DFT results

With HSE06+BSE, we obtain for orthorhombic Sn2BaF6 (space group Immm, no. 71) a binding energy of the lowest direct exciton of 0.888 eV, an energy of the lowest bright exciton of 4.199 eV and a refractive index at 589 nm with excitons of 2.011.